With DFT (r2SCAN), we obtain for AlPSZn (space group R3m) (for T = 600 K) a median free path (heat carriers) of 58 nm, a median speed (heat carriers) of 3.3 km/s and a median lifetime (heat carriers) of 16 ps.
With r2SCAN+rVV10 and r2SCAN, we obtain for C6H8NNaO5 (space group Ima2) a mean electronic permittivity of 2.61.